{"formula": "amorphous InGaZn4O7 capped with amorphous Al2O3", "case": "O atom (bonded to 3 Al at 1.77 to 1.92 Å; 5.0 Å into the amorphous Al2O3 from the interface) in a stack", "xc": "r2SCAN ΔSCF on HSE06 geometries", "remark": "atoms' shifts narrowly missed their lab check; one small model of the interface", "E_B − ⟨E_B⟩ for O 1s (average taken inside the amorphous Al2O3) [eV]": -0.36}
{"formula": "reaction MoO2(acac)2* → MoO2(acac)* + acac* on Mo(321) precovered with 5.4 Al per nm²", "case": "1.67 nm² cell, acac: acetylacetonate", "xc": "harmonic transition-state theory on RPBE//rev-vdW-DF2", "remark": "the barrier may be too high, as the path starts above the reactants' lowest state; may be too fast, as any rise to the separated fragments isn't counted", "log₁₀ of the forward rate constant k_f (s⁻¹) at 200 °C": 6.6, "log₁₀ of the forward rate constant k_f (s⁻¹) at 300 °C": 8.0, "log₁₀ of the forward rate constant k_f (s⁻¹) at 400 °C": 9.0, "log10 γ at 300 °C, γ = reaction probability per gas-surface collision": 0.0}
{"formula": "aqueous-phase F⁻ + SiH3-SiH3 step cleaving the Si-Si bond (cluster representation of silicon)", "case": "extra explicit waters: 2, etchant: 1 M, mechanism: associative", "xc": "ωB97M-V/C-PCM//B3LYP-D4", "remark": "this method missed its lab check; no saddle was found, so a constrained structure stands in for it; in ωB97M-V/SMD it lies below a neighboring minimum, so is no barrier from that side", "Gibbs free energy ΔG at 25 °C of the second transition state, in which the Si–Si bond breaks, referenced to infinitely separated reactants [kJ mol⁻¹]": 61.7}
{"formula": "amorphous indium gallium zinc oxide with an atomic ratio of In:Ga:Zn = 2:1:2", "case": "O atom (bonded to 2 In and 2 Zn; 3.59 Å from the defect) at an O vacancy (charge +2; the missing O was bonded to 2 In and 1 Zn; nearest metals In at 1.7 Å, In at 2.4 Å, Zn at 2.8 Å, Ga at 3.1 Å and Zn at 3.5 Å)", "xc": "r2SCAN", "remark": "such values missed their lab check; a learned potential made the glass; the sign means little, as η is near 1", "¹⁷O QCC (C_Q) [MHz]": 2.92, "quadrupolar asymmetry parameter η_Q": 1}
{"formula": "IrO2/o-Hf0.5Zr0.5O2/IrO2 stack in short circuit ((001)-oriented Pca2_1 film, O-terminated (100) electrodes)", "case": "8 cation planes thick, ordered alloy, rutile IrO2 strained to fit the film, abrupt single-domain model, polarization counted from cubic fluorite, with 1/2 O removed for each outermost cation at its top interface, at the top electrode", "xc": "RPBE on r2SCAN+rVV10 geometries", "remark": "the same calculation in r2SCAN+rVV10 missed its lab check; an electrode reconstructed; includes any change in the interface's bonding", "n-type Schottky barrier for P away from the electrode relative to P toward it [eV]": 0.59}
{"formula": "amorphous In-Ga-Zn oxide (In:Ga:Zn = 1:4:1)", "case": "Ga atom (bonded to 5 O; 3.86 Å from the defect) at interstitial H (charge +1; as a hydroxyl; nearest metals Zn at 2.4 Å, Ga at 2.6 Å, In at 2.7 Å, Ga at 2.9 Å and Ga at 3.3 Å)", "xc": "LAK on r2SCAN geometries", "remark": "such values missed their lab check; a learned potential made the glass", "⁷¹Ga quadrupolar coupling constant C_Q [MHz]": -26.2}
{"formula": "pyridine adsorbed on α-cristobalite SiO2(101) with 4.9 NH2 per nm²", "case": "molecular adsorbate, areal density 0.61 nm⁻²", "xc": "ωB97M-V//r2SCAN+rVV10", "remark": "not checked against measurements; the surface is metastable, as it has a lower form", "adsorbate binding energy E_b (more negative = stronger binding) [eV]": -0.56}
{"formula": "cubic trimolybdenum silicide", "sg": "Pm-3n", "case": "vacancy-assisted Al migration, on the Mo sublattice, in a pair with one Mo vacancy", "xc": "RPBE on r2SCAN geometries", "remark": "the same calculation in r2SCAN missed its lab check; an upper bound", "activation energy of diffusion at a fixed vacancy concentration [eV]": 1.92}
{"formula": "CdF2 (111)", "case": "reaction Cd* + 2 F* + HBr(g) → Cd vacancy + CdFBr(g) + HF(g) at a top Cd atom (originally bonded to 7 F), surface unit cell of 1.50 nm²", "xc": "rev-vdW-DF2//r2SCAN+rVV10", "remark": "r2SCAN+rVV10 missed its lab check on which materials etch", "ΔE_rxn per atom removed (overall reaction) [eV]": 2.75}
{"formula": "amorphous ternary oxide containing gallium and zinc in a mole ratio of 1 to 5", "case": "O atom (bonded to 4 Zn; 3.55 Å from the defect) at interstitial H (charge +1; as a hydroxyl; nearest metals Zn at 2.5 Å, Ga at 2.5 Å, Zn at 2.5 Å, Zn at 2.6 Å and Zn at 2.7 Å)", "xc": "LAK on r2SCAN geometries", "remark": "such values missed their lab check; a learned potential made the glass", "¹⁷O QCC (C_Q) [MHz]": -1.92}
{"formula": "ZnSe (F-43m) with Cu on 6.25% of the Zn sites (1.4×10²¹ cm⁻³)", "case": "periodic array of neutral dopants, at the undoped r2SCAN lattice, no spin-orbit coupling", "xc": "r2SCAN", "remark": "the same calculation in HSE06 missed its lab check", "theoretical change in E_g with doping (host-like valence edge to host-like conduction edge) [eV]": -0.211}
{"formula": "F2 adsorbed on Si0.5Ge0.5(100) with OH on the Si and H on the Ge of each dimer, on alternate sides of the row", "case": "coverage 0.82 per nm², reacted: split into 2 × F (on Si), 1 F-F bond opened", "xc": "r2SCAN+rVV10", "remark": "not checked against measurements; one random arrangement of the alloy", "reactive chemisorption energy, gas-phase reference (negative = exothermic) [eV]": -8.20}
{"formula": "gallium(III) arsenide", "case": "interstitial Ta atom (Ta_i), charge state +2, 3 unpaired electrons, free-carrier scattering neglected, defect concentration 1 × 10²⁰ cm⁻³", "xc": "PBEsol (partly with r2SCAN force constants) + T-matrix and Boltzmann transport", "remark": "the same calculation in r2SCAN missed its lab check on dopants that give free carriers; the defect's scattering is probably a little low; leaves out scattering by the defect's spin or reorientation", "average inverse relaxation time for phonon-defect scattering at 0.5 THz [ns⁻¹]": 0.12, "average inverse relaxation time for phonon-defect scattering at 1 THz [ns⁻¹]": 2.9, "average inverse relaxation time for phonon-defect scattering at 1.5 THz [ns⁻¹]": 30, "average inverse relaxation time for phonon-defect scattering at 2 THz [ns⁻¹]": 86, "average inverse relaxation time for phonon-defect scattering at 3 THz [ns⁻¹]": 110, "average inverse relaxation time for phonon-defect scattering at 4 THz [ns⁻¹]": 27}
{"formula": "HfZrO4", "sg": "Pc", "case": "C on O's site next to C on O's site, polar orthorhombic phase, Hf and Zr in alternate (001) planes, charge +1, spin 1/2, on the O site with 2 Hf and 2 Zr at a mean 2.19 Å and the O site with 2 Hf and 2 Zr at a mean 2.19 Å, about C1 symmetry, nucleus: Zr with 5 O at 2.04 to 2.25 Å and 2 C at 2.24 to 2.27 Å, 2.24 Å from the atom with the most spin", "xc": "HSE06", "remark": "hardly checked against measurements for such a metal; this charge is never the stable one; much of the isotropic part may be the PAW potential's error; the isotropic part is numerically unsure by about 3 MHz; the orbital term is left out, and may be large; the isotropic part lacks core polarization", "smallest-magnitude principal value of the ⁹¹Zr hyperfine tensor [MHz]": 11.6, "intermediate-magnitude principal value of the ⁹¹Zr hyperfine tensor [MHz]": 34.6, "largest-magnitude principal value of the ⁹¹Zr hyperfine tensor [MHz]": 47.6}
{"formula": "cubic elemental silicon", "sg": "Fd-3m", "case": "Be_Si at the 90° Shockley partial, Burgers vector 1/6⟨112⟩, line along ⟨110⟩, glide plane (111), core structure: glide set, with the single-period reconstruction, one defect per 15.4 Å of line", "xc": "HSE06 on r2SCAN geometries", "remark": "not checked against measurements", "most stable charge state at the dislocation core with the Fermi level at mid-gap [e]": 0.00, "ground-state charge of the defect in bulk material away from the dislocation, E_F at the middle of the band gap [e]": -2, "ε(0/-1) − E_VBM,bulk at the core [eV]": 0.69, "Fermi level above the bulk VBM at which the defect in the bulk changes between charge states 0 and -1 [eV]": 0.12, "Fermi level above the bulk VBM at which the defect in the bulk changes between charge states -1 and -2 [eV]": 0.40}
{"formula": "Ni(CO)* on Al-terminated NiAl(100)", "xc": "r2SCAN+rVV10//rev-vdW-DF2", "remark": "the same calculation in rev-vdW-DF2 missed its lab check", "formation energy relative to Ni(s), CH4(g), H2O(g) and H2(g) [eV]": 0.81}
{"formula": "alpha-aluminium oxide", "case": "Hf-Hf pair (Hf_Al–Hf_Al), energetically preferred configuration in each charge state", "xc": "DD-r2SCAN", "remark": "the spin is unsure; its two charges lie on unlike sites or axes; not checked against measurements", "ε(+1/0) − E_v [eV]": 7.26, "pressure coefficient of the energy separation from the VBM up to the (+1/0) level [meV/GPa]": 13, "linear pressure coefficient of E_CBM − ε(+1/0) [meV/GPa]": 37}
{"formula": "monoclinic HfO2", "sg": "P21/c", "case": "Rh on Hf's site", "xc": "HSE06", "remark": "this charge state isn't settled", "r_min(Rh–O), charge state q = -5 [Å]": 1.94, "Rh off-site displacement, q = -5 [Å]": 1.32}
{"formula": "aluminium nitride", "case": "Mg-Zr pair (Mg_Al–Zr_Al), energetically preferred configuration in each charge state", "xc": "DD-r2SCAN", "remark": "not checked against measurements", "lowest eigenvalue of the elastic dipole tensor in charge state -1, with the Fermi level at the VBM (positive for lattice expansion) [eV]": 5.4, "P_2 (principal elastic dipole components ordered P_1 ≤ P_2 ≤ P_3, positive = expansive), q = -1, E_F = E_VBM [eV]": 27.3, "maximum eigenvalue of the elastic dipole tensor P_ij for q = -1 and E_F = E_VBM (positive = expansive) [eV]": 29.2}
{"formula": "amorphous ternary oxide containing indium and zinc in a mole ratio of 1 to 5", "case": "O atom (neighbours Zn at 1.96 Å (which has 4 O), Zn at 2.01 Å (5 O), Zn at 2.06 Å (5 O), In at 2.11 Å (4 O); 2.49 Å from the defect) at interstitial H (charge -1; as H on metal; nearest metals Zn at 1.7 Å, In at 1.9 Å, Zn at 2.7 Å, Zn at 2.8 Å and Zn at 3.0 Å)", "xc": "r2SCAN ΔSCF", "remark": "not checked against measurements; a learned potential made the glass; usually not the lowest form at this charge; includes a lasting rearrangement of the glass; without the cell's charged background, about 0.2 eV higher per unit of positive charge", "oxygen 1s core-level binding energy minus its mean value in the film without defects [eV]": -0.45}
{"formula": "an O vacancy with added 2 F near the interface of Al2O3 on cation-terminated In0.5Ga0.5As(001)", "case": "0.1 Å into the In0.5Ga0.5As from interface 1, the upper cation-terminated (001) face of In0.5Ga0.5As against Al2O3", "xc": "r2SCAN", "remark": "one site in one model; shallow levels aren't counted; a nearby site is lower; a lower state of another sort isn't counted", "equilibrium defect charge state across the full band gap of In0.5Ga0.5As [e]": 0.00}
{"formula": "cubic boron monophosphide", "sg": "F-43m", "case": "Ge_P substitutional defect at a 30° Shockley partial with P core, Burgers vector 1/6⟨112⟩, line along ⟨110⟩, glide plane (111), core structure: glide set, with its core atoms paired along the line, one defect per 12.8 Å of line", "xc": "r2SCAN", "d_NN(Ge) at the dislocation core, q = -1 [Å]": 1.99, "Loewdin partial charge of the germanium atom at the dislocation core, for overall defect charge -1 [e]": 0.44, "separation between the most favourable binding site and the centre of the dislocation core in charge state -1 [Å]": 0.9, "percentage excess in Voronoi volume, in the pristine core, at its preferred site in charge state -1 [%]": 9.4}
{"formula": "crystalline Dy(C5H5)2Cl", "case": "chain structure, space group P212121, 4 formula units per primitive cell", "xc": "r2SCAN+rVV10//rev-vdW-DF2", "remark": "the same calculation in rev-vdW-DF2 missed its lab check on differences between like compounds; melting and decomposition are ignored; a very soft mode may overstate the entropy and pressure", "base-10 logarithm of the vapor pressure in Pa at 25 °C": -8.6, "base-10 logarithm of the vapor pressure in Pa at 175 °C": 0.1, "base-10 logarithm of the vapor pressure in Pa at 225 °C": 1.8, "base-10 logarithm of the vapor pressure in Pa at 275 °C": 3.2, "subl. temp. (VP = 1 mmHg) [K]": 508}
{"formula": "(V_O + 2F) defect near the interface of orthorhombic Hf0.5Zr0.5O2(100) on an amorphous Al2O3 layer", "case": "in the amorphous Al2O3, 0.0 Å away from interface 1", "xc": "r2SCAN", "remark": "one site in one model; a lower structure may be missing; includes a wider rearrangement of the stack; not checked against measurements", "binding energy (positive if bound) relative to 2 separate atoms of interstitial F 6.0 Å into the orthorhombic Hf0.5Zr0.5O2 (Fermi level at the VBM of orthorhombic Hf0.5Zr0.5O2) [eV]": 5.54}